Computed values

Formula, Space group, System, Functional, Remark, DOS near EF (about ±0.2 eV) [states/eV per atom]
orthorhombic HfCo6Zn5 intermetallic, Cmmm, "(010) face, film 12.2 angstroms in thickness", DFT-HSE06, "doubtful: the cells may be in different spin or electronic states, so their differences needn't come from the stated change", 0.424
orthorhombic NbPt2 intermetallic, Immm, "(100) face, film 4.2 angstroms in thickness", DFT-r2SCAN, -, 1.155
Nb2TiSe6, C2/m, -, MS-PBEl, -, 0.554
hexagonal Zr2TiAl3 intermetallic, P63/mmc, "(10-10) face, film 9.3 angstroms in thickness", HSE03, -, 0.804